Simulation summary

Formula  System  Functional  Remark  Core-level O 1s binding energy (from the vacuum level of the adsorbate-free surface, calibrated to one measured line) [eV]  Core-level O 1s binding-energy shift (relative to the substrate's own line) [eV]
α-cristobalite SiO2(101) surface with 4.9 single silanol groups per nm²  surface O atom (bonded to Si, and to Ru of the adsorbate; accepting an H bond from O; 0.4 Å below the adsorbate-free surface's top heavy atom) beside the adsorbed product of the step O-Ru(C5H5)* + N2H4 → O-Ru(NHNH2)* + CpH (earlier: RuCp2 binds at O-H and loses Cp as CpH), coverage 0.61 per nm²  HSE06 ΔSCF on r2SCAN+rVV10 geometries  its lab check passed, but had no case like this; the product may have lower forms  535.94  -2.01